crystal; symmetry; case; theory; remark; result; experiment
Cs₂SiF₆; Fm-3m, cubic; -; PBEsol; -; effective mass of electrons 0.50 m0; -
MgBi₂O₆; Cmmm, orthorhombic; -; SOGGA; -; ΔE relative to the P42/mnm configuration 51.25 meV per atom; -
hcp Co; -; -1.6% axial strain in the [1-100] direction; HSE06; -; "DOS near E_F (about ±0.2 eV) 0.514 states/eV per atom; near-E_F spin polarization -62.86 %; maximum site-projected spin moment 2.044 μ_B"; unstrained Co (P63/mmc): ordered moment 1.72 μB (for Co, 0 K, neutron diffraction)
CCl₄; C2/c, monoclinic; at 8 GPa; HSE06+D3; -; V/N 18.0 Å3/atom; -
CsKNaP; P-3m1, trigonal; -; PBEsol; -; "isotropic shear modulus μ (Hill approximation) 7.25 GPa; Hill-averaged Young's modulus 17.61 GPa; second-order elastic constant C11 33.37 GPa; second-order elastic constant C12 11.17 GPa; second-order elastic constant C13 8.20 GPa"; -
NaAgBaCrV₂O₈; P3m1, trigonal; -; PET-OMat-S (machine-learned potential); -; lowest optical phonon frequency at Γ (imaginary shown as negative) -112.3 cm-1; -
VCo₂Si₃; R3m, rhombohedral; uniaxially strained by +1.5% along [0001], zero transverse strain; vdW-DF2; -; DOS near E_F (about ±0.2 eV) 0.438 states/eV per atom; -
La2FeRu2Ni; C2/m; -; r2SCAN; -; net spin moment 0.54 μB per atom; -
ordered In₄.₅Al₁.₅O; P-3m1, trigonal; -; BEEF-vdW; doubtful: it includes the strain energy of another functional's geometry; formation energy -0.05 eV per atom; -
BaCuGa₂; Cmcm, orthorhombic; -; HSE06; -; formation energy -0.38 eV per atom; -
SiSb₄Te₇; P-3m1, trigonal; biaxially strained by +1.2% in the (0001) plane; rev-vdW-DF2; doubtful: the gap is so narrow that the bands may be crossed or inverted; calculated E_g^dir 0.037 eV; -
Pb₄ZnS₅; R-3m, rhombohedral; -; r2SCAN; -; orientationally averaged effective hole mass (harmonic average) 0.187 m0; -
AgCuZnSnSe4; P1; -; PBEsol; -; formation energy -0.34 eV per atom; -
HCl; Pnma; at 3 GPa; SCAN; -; effective mass of electrons 0.71 m0; -
Nb₃GaN; Cmcm, orthorhombic; -; r2SCAN+SOC; -; formation energy -0.81 eV per atom; -
Li₈Cu; I4/mmm, tetragonal; -; r2SCAN; doubtful; "unit-cell parameter c 4.139 Å; maximum first-shell bond length around copper 2.822 Å"; -
TiPt₇; P-6m2, hexagonal; -; vdW-DF2; -; DOS near E_F (about ±0.2 eV) 1.183 states/eV per atom; -
KAlSe₂; I4/mcm, tetragonal; biaxially strained by -1.2% in the (001) plane; B3LYP; -; calculated band gap 4.40 eV; -
Sc₂PdCu; Fm-3m, cubic; -; HSE06; -; formation energy -0.67 eV per atom; -
Al₃P₂As; Immm, orthorhombic; -; SevenNet-l3i5 (machine-learned potential); -; V/N 16.8 Å3/atom; -
Ni2CuAl5; Imm2; -; BEEF-vdW; -; DOS near E_F (about ±0.2 eV) 0.420 states/eV per atom; -
Ti₄CuTe₈; F-43m, cubic; -; PET-OMat-S (machine-learned potential); without LO-TO splitting; highest phonon wavenumber at q = 0 (without LO–TO splitting) 242 cm-1; -
NbNi₇; Fm-3m, cubic; -; PBEsol; doubtful; net spin moment 0.11 μB per atom; -
Mo2Fe3Ni4; C2/m; -; r2SCAN; doubtful; "DOS near E_F (about ±0.2 eV) 0.610 states/eV per atom; near-E_F spin polarization -38.28 %; maximum site-projected spin moment 2.634 μ_B"; -